Computed values

With PBEsol (partly with r2SCAN force constants) + T-matrix and Boltzmann transport, we obtain for B on Zn's site in ZnInGaO4 [R3m] (ordered model, charge +1, no free-carrier scattering, 1e20 defects/cm³) (remark: the same calculation in r2SCAN missed its lab check on dopants that give free carriers; the real, disordered material conducts heat much less well) an average mass-only phonon-defect scattering rate at 1.5 THz of 0.35 ns⁻¹.